Task: estimate the BEEF-vdW result for tetragonal SrCaSb [I4/mmm, no. 139] (at a pressure of 4 GPa) (remark: doubtful: the gap is so narrow that the bands may be crossed or inverted).
Answer: calculated band gap 0.03 eV